{"formula": "low-cristobalite SiO2(101) with surface fluorine at an areal density of 4.9 nm⁻²", "case": "surface O atom (bonded to 2 Si; 2.5 Å below the surface's top heavy atom; one of 16 alike)", "xc": "r2SCAN on r2SCAN+rVV10 geometries", "net Bader charge of the oxygen atom in the ground state [e]": -1.62, "final-state partial charge on O from Bader analysis, including the charge of the core hole [e]": -0.90, "initial-state ΔBE(O 1s) range across like atoms (max − min) [eV]": 0.07}
{"formula": "non-crystalline InGaZnO4 carrying 6.9 OH per nm² of surface", "case": "surface In atom (bonded to 4 O, and to C of the adsorbate; 1.4 Å below the adsorbate-free surface's top heavy atom) beside reacted CO (turned into CHO2 (with OH from the slab, on In and Zn)), coverage 0.86 per nm²", "xc": "PBEsol ΔSCF on r2SCAN+rVV10 geometries", "remark": "its lab check passed, but had no case like this; one small patch, and a learned potential made the glass; the surface is metastable, as it has a lower form; other products may be lower", "XPS chemical shift of In 3d5/2 from the substrate component [eV]": 0.63}
{"formula": "the reaction BHOC(CH3)(CHC(CH3)(O))* → acac* + BH* on Mo(111)", "case": "acac: acetylacetonate", "xc": "rev-vdW-DF2", "remark": "the barrier may be too low, as DFT didn't follow the whole path", "B-O bond length in the transition state (breaking bond) [Å]": 2.18, "ν_imag of the transition state (magnitude, slab frozen) [cm^-1]": 111, "transition-state net Bader charge of the adsorbate [e]": -1.83, "zero-point vibrational energy correction to the forward reaction barrier [eV]": -0.02}
{"formula": "single Ta atom on a suspended 1T-PtSe2 monolayer containing a single Pt vacancy", "case": "where it lands from above, in a periodic sheet of 47 atoms", "xc": "r2SCAN+rVV10", "absolute HOMO level on the vacuum scale, atom side [eV]": -4.87, "E_LUMO − E_vac (atom side) [eV]": -4.50}
{"formula": "gaseous SeMe2", "case": "name: dimethylselenium", "xc": "r2SCAN-D4//ωB97X-D3(BJ)", "remark": "this method's mean absolute error is over its lab check's limit", "vertical ionization energy [eV]": 8.19}
{"formula": "SO2 on a Si(100)-(2×1) slab whose dimer atoms each carry one H", "case": "coverage 0.85 per nm², reacted: 1 of its O on 1 Si, its S on 1 Si, inserted into a surface bond, and in the surface 1 Si-Si bond opened", "xc": "r2SCAN+rVV10", "remark": "not checked against measurements; other products may be lower", "reactive chemisorption energy, gas-phase reference (negative = exothermic) [eV]": -0.89}
{"formula": "free pair of neutral scandium and indium atoms", "case": "lowest electronic state found, relative to the separate atoms", "xc": "scalar-relativistic CCSD(T)", "remark": "not checked against measurements", "pair potential V(r) at r = 0.3 Å [eV]": 6938.4, "pair potential V(r) at r = 0.35 Å [eV]": 4673.7, "pair potential V(r) at r = 0.4 Å [eV]": 3278.7, "pair potential V(r) at r = 0.45 Å [eV]": 2374.8, "pair potential V(r) at r = 0.5 Å [eV]": 1770.1, "pair potential V(r) at r = 0.6 Å [eV]": 1017.9}
{"formula": "β-Si3N4", "sg": "P6_3/m", "case": "migration of the titanium interstitial, path: the lowest for long-range travel along one line, charge +2", "xc": "HSE", "remark": "not checked against measurements", "barrier height for migration [eV]": 0.72, "activation volume for migration (positive when the barrier increases with pressure) [Å3]": 0.1}
{"formula": "the gas-phase addition WOCl4 + BCl3 → W(BCl2O)Cl5", "xc": "transition-state theory with Eckart tunneling on r2SCAN-D4//ωB97X-D3(BJ)", "remark": "not checked against measurements; may be far slower at low pressure", "common logarithm of the high-pressure limiting rate coefficient in cm³ molecule⁻¹ s⁻¹ at 100 °C": -21.8, "common logarithm of the high-pressure limiting rate coefficient in cm³ molecule⁻¹ s⁻¹ at 200 °C": -20.3, "common logarithm of the high-pressure limiting rate coefficient in cm³ molecule⁻¹ s⁻¹ at 300 °C": -19.4, "common logarithm of the high-pressure limiting rate coefficient in cm³ molecule⁻¹ s⁻¹ at 400 °C": -18.7}
{"formula": "CH3C/Cu(111)", "case": "0.9 nm² cell", "xc": "optB88-vdW//rev-vdW-DF2", "remark": "at best metastable in rev-vdW-DF2", "adlayer formation energy per adsorbate at 10.0/nm², with gaseous CH4 and H2 as reference states [eV]": 3.28, "adlayer formation energy per adsorbate at 11.1/nm², with gaseous CH4 and H2 as reference states [eV]": 3.57}
{"formula": "H loss from cyclo[C(CH2CH3)CH2CH2CH2CH2CH2]* to the surface, giving cyclo[C(CH2CH3)CH2CH2CH2CH2CH]* + H*, on Ru(10-15)", "xc": "optB88-vdW//rev-vdW-DF2", "remark": "the same calculation in rev-vdW-DF2 missed its lab check", "transition-state energy relative to the adsorbed reactant [eV]": 0.24}
{"formula": "aqueous oxidation of the Si-B bond of Si(OH)3-BH3⁻ (a cluster model of boron-doped silicon) by peracetic acid", "case": "3 further explicit waters, etchant at 1 mol/L, one-step oxidation", "xc": "ωB97M-V/SMD//B3LYP-D4", "remark": "this method missed its lab check", "Eel(reactant complex) − Eel(separated reactants) [kJ/mol]": -43.8, "electronic energy of the transition state relative to the separated reactants (Si-O forms, B-O forms, Si-B breaks and O-O breaks) [kJ/mol]": 47.0, "product complex (PC) electronic energy relative to infinitely separated reactants [kJ/mol]": -565.7}
{"formula": "gaseous Mo(iPr)F5", "xc": "PBE0-D3(BJ)", "Mo-C internuclear separation (center-ligand) [Å]": 2.154, "minimum Mo-F distance from the central atom to a ligand [Å]": 1.837, "maximum centre–ligand Mo–F bond distance [Å]": 1.853, "intrinsic atomic orbital charge on the central Mo [e]": 2.14, "QTAIM charge on the central Mo [e]": 2.89}
{"formula": "non-crystalline HfO2 with 6.7 surface OH groups per square nanometer", "case": "reaction [C11H19O2]* + HfCl4 → Cl* + [C11H19O2]HfCl3* at a full inhibitor layer of 2,2,6,6-tetramethyl-3,5-heptanedione (enol) (bound by Hthd + OH* → C11H19O2* + H2O; 1.7 per nm²), 1.19 nm² cell", "xc": "HSE06-D3(BJ)//r2SCAN+rVV10", "remark": "not checked against measurements; an unconfirmed saddle; one patch of a glass that a learned potential made", "transition-state energy relative to the separated reactants [eV]": -0.38, "transition-state energy relative to the adsorbed state [eV]": 0.21}
{"formula": "Be-doped rock-salt MgO (1 Be replacing Mg in 16 formula units)", "case": "stress-free, space group R3m, pseudocubic axes a ≤ b ≤ c", "xc": "PBEsol on r2SCAN+rVV10 geometries", "remark": "this method missed its lab check", "optical dielectric constant ε_opt (E ∥ a)": 3.18, "high-frequency dielectric constant along b": 3.18, "high-frequency dielectric constant along c": 3.18}
{"formula": "Al adatom on the Al/Cu-terminated (20-1) surface of C2/m CuAl", "case": "top atoms shifted to the lowest form found in the cut's own cell, cell with β = 125°", "xc": "RPBE + transition-state theory with r2SCAN vibrations", "remark": "the same calculation in r2SCAN missed its lab check on pure metals' adatoms; this form of the face wouldn't be stable in equilibrium", "log10 D_defect (cm²/s) at 300 °C, ⊥ [0-10]": -10.0, "decimal logarithm of the thickness-weighted surface mass diffusivity δD in cm³/s at 100 °C, across [0-10], in the stoichiometric crystal": -24.7, "decimal logarithm of the thickness-weighted surface mass diffusivity δD in cm³/s at 300 °C, across [0-10], in the stoichiometric crystal": -19.1, "decimal logarithm of the thickness-weighted surface mass diffusivity δD in cm³/s at 400 °C, across [0-10], in the stoichiometric crystal": -17.5}
{"formula": "reaction CHCHCHC* → CHCHCH* + C* on the Si-terminated tetragonal MoSi2(112) surface", "xc": "rev-vdW-DF2", "remark": "not checked against measurements; the surface itself rearranges", "ΔE of reaction with adsorbates at infinite separation [eV]": 1.12}
{"formula": "solid Cu(thd)2", "case": "molecular crystal, space group P21/c, 2 formula units per primitive cell", "xc": "rev-vdW-DF2", "d_avg(Cu–O) [Å]": 1.920, "shortest intermolecular carbon–hydrogen contact distance [Å]": 2.76, "shortest nonbonded H...H distance between molecules [Å]": 2.27, "shortest nonbonded C...C distance between molecules [Å]": 3.56, "shortest intermolecular copper–carbon contact distance [Å]": 3.59}
{"formula": "regular Si-O bond near the interface of SiO2 on the polar faces of Al0.25Ga0.75N", "case": "1.6 Å into the amorphous SiO2 from interface 1, the metal face, (0001), of Al0.25Ga0.75N against SiO2, total charge 0, reaction: Si-O + H2 → Si-H + H-O", "xc": "HSE", "remark": "one path at one site in one model; may include a change elsewhere in the stack; not checked against measurements", "Ea (forward) [eV]": 1.19, "barrier height for the reverse reaction [eV]": 1.59, "total-energy change from initial to final state [eV]": -0.40}
{"formula": "bcc W(110) / Mo-terminated A15 Mo3Al(001) junction", "case": "listed from the bottom up, matched at 14:4 surface cells, strained by up to 2.6%, close-packed rows parallel", "xc": "r²SCAN", "remark": "an idealized interface", "W–Mo3Al interlayer spacing (W bottom, Mo3Al top) [Å]": 0.43, "shortest cross-interface W-Al distance, bottom W to top Mo3Al [Å]": 2.53, "shortest cross-interface W-Mo distance, bottom W to top Mo3Al [Å]": 2.70}
{"formula": "amorphous In-Ga-Zn-O (In:Ga:Zn = 5:1:3)", "case": "O atom (bonded to 3 In and 1 Zn; 3.89 Å from the defect) at interstitial H (charge -1; as a hydroxyl; nearest metals In at 2.5 Å, In at 2.6 Å, In at 2.6 Å, In at 2.7 Å and Zn at 3.4 Å)", "xc": "r²SCAN", "remark": "such values missed their lab check; a learned potential made the glass; it may ionize in a larger cell; metals trap two of the electrons, and in HSE06 such forms are almost never as stable as charge +1; includes a lasting rearrangement of the glass", "¹⁷O NMR quadrupolar coupling parameter C_Q [MHz]": -2.22, "electric-field-gradient (EFG) asymmetry η": 0.06}
{"formula": "α-Al2O3", "sg": "R-3c", "case": "calcium replacing aluminum, in its lowest form at each charge", "xc": "DD-r2SCAN", "remark": "the supercell may bias an open shell's anisotropy; not checked against measurements", "minimum principal component of the elastic dipole tensor for q = 0 (positive = expansive) [eV]": 18.3, "median of the three elastic dipole tensor eigenvalues for the defect with charge 0 (positive when the crystal tends to expand) [eV]": 20.7, "maximum eigenvalue of the elastic dipole tensor Pij for q = 0 (positive = expansive) [eV]": 26.3}
{"formula": "tetragonal (P42/nmc) ZrO2 with Mo on 12.5% of the cation sites and compensating vacancies on 6.25% of the cation sites", "case": "stress-free, one quasi-random Zr26Mo4O64 cell", "xc": "DFT-LDA", "remark": "the same calculation in r2SCAN+rVV10 missed its lab check; the tetragonal cell is distorted, and is tetragonal only on average", "relative energy with respect to the ferroelectric Pca2_1 phase [meV per formula unit]": -15.4}
{"formula": "uncovered (110) face of tungsten", "case": "C atom (bonded to H and 2 C, and to 2 W of the surface; C-C 1.44 to 1.45 Å, C-surface W 2.56 to 2.57 Å) of intact adsorbed PhSH, coverage 0.88 per nm²", "xc": "PBEsol ΔSCF on r2SCAN+rVV10 geometries", "remark": "its lab check passed, but had no case like this; at best metastable, as a reacted form is lower", "C 1s core-electron binding energy (CEBE) from EF on a scale anchored to one measured line [eV]": 284.54}
{"formula": "bond scission in adsorbed C2H2 to give 2 CH* on the Hf/N-terminated surface of HfN(100)", "xc": "harmonic transition-state theory on r2SCAN+rVV10//rev-vdW-DF2", "remark": "the same calculation in rev-vdW-DF2 missed its lab check on barriers; the program warned about an electronic state", "log₁₀ of the forward rate constant kf (s⁻¹) at 200 °C": -14.8, "log₁₀ of the forward rate constant kf (s⁻¹) at 300 °C": -10.0, "log₁₀ of the forward rate constant kf (s⁻¹) at 400 °C": -6.6, "log10 of the reverse reaction rate per site in s⁻¹ at unit coverages and 300 °C": 3.5, "log10 of the reactive sticking coefficient at 300 °C": -6.8}
{"formula": "non-crystalline TiO2 with 4.1 surface OH groups per square nanometer", "case": "reaction O-H* + MoO2Cl2 → O-MoO2Cl* + HCl at a full inhibitor layer of 3-hexyne (bound by hexyne + H* → C6H11*; 2.7 per nm²), 1.46 nm² cell", "xc": "r2SCAN+rVV10", "remark": "an unconfirmed saddle; one patch of a glass that a learned potential made", "Bader charge on the reacting H atom in the transition state [e]": 0.46, "Bader charge on the reacting Mo atom in the transition state [e]": 2.60, "Bader charge on the reacting Cl atom in the transition state [e]": -0.51}
{"formula": "amorphous In-Ga-Zn-O (In:Ga:Zn = 2:1:2)", "case": "In atom (with a share of the trapped electrons; neighbours O at 2.16, 2.17, 2.21 and 2.25 Å; nearest metal Zn at 2.62 Å; 2.85 Å from the defect) at interstitial H (charge -1; as a hydroxyl; nearest metals Zn at 2.4 Å, Zn at 2.4 Å, Zn at 2.6 Å, In at 2.9 Å and In at 3.0 Å)", "xc": "r²SCAN", "remark": "not checked against measurements; a learned potential made the glass; it may ionize in a larger cell; metals trap two of the electrons, and in HSE06 such forms are almost never as stable as charge +1; includes a lasting rearrangement of the glass; without the cell's charged background, about 0.2 eV higher per unit of positive charge; with the core hole its sign may differ", "initial-state In 1s binding energy relative to the average for indium in the defect-free film [eV]": -0.06, "In 1s BE shift (initial state only, same atom, defective minus pristine) [eV]": -0.22}
{"formula": "gaseous IrO2", "case": "name: iridium dioxide", "xc": "ωB97M-V//ωB97X-D3(BJ)", "contribution of iridium 6s atomic orbitals to the molecular orbital holding the excess electron in the relaxed anion [%]": 58, "contribution of iridium 5d atomic orbitals to the molecular orbital holding the excess electron in the relaxed anion [%]": 32, "contribution of oxygen 2p atomic orbitals to the molecular orbital holding the excess electron in the relaxed anion [%]": 10, "RMS radius of the excess-electron orbital in the relaxed anion [Å]": 1.6}